Computed values

Q: What does PET-OMAD-S (machine-learned potential) give for Si5GeC4 in Cm?
A: The formation energy is 0.5 eV per atom.

Task: estimate the r2SCAN+SOC result for a (010)-oriented film of ordered TaAs₀.₅P₀.₅ (~8 Å thick ({100} of the parent tetragonal lattice)).
Answer: work function 4.8 eV